Simulation summary

LAK on r²SCAN geometries predicts that an O atom (bonded to 2 Ga and 1 Zn at 1.82 to 2.20 Å) in glassy InGaZnO₄ (defect-free, quenched sample 6) (remark: such values missed their lab check; a learned potential made the glass) has a nuclear quadrupole coupling constant C_Q of ¹⁷O of 5.31 MHz.